Simulation summary

| Crystal | System | Theory | Remark | ⁷¹Ga quadrupolar coupling constant C_Q [MHz] | Quadrupole asymmetry parameter η |
|---|---|---|---|---|---|
| low-density amorphous InGaZnO4 (5.53 g/cm³) | Ga atom (bonded to 4 O; 3.98 Å from the defect) at an O vacancy holding two H (charge +2; as one H on metal and a hydroxyl; the missing O was bonded to 1 In and 2 Ga; nearest metals Ga at 1.7 Å, In at 2.2 Å, Ga at 2.5 Å, Zn at 3.0 Å and Ga at 3.5 Å) | r²SCAN | such values missed their lab check; a learned potential made the glass | -23.8 | 0.61 |